{"compound": "NiAl", "space_group": "Pm-3m", "system": "F-O pair (F off-centre on a vacant Ni site and O off-centre on a vacant Ni site), CsCl type structure, 108-site supercell, 4.70 Å apart, on lattice sites 2.86 Å apart, sharing no host neighbours, F beside 2 Al, O beside 4 Al and 1 Ni", "method": "r²SCAN", "shortest O-Al interatomic distance [angstrom]": 1.97, "off-centre shift of oxygen relative to its lattice site [angstrom]": 1.20}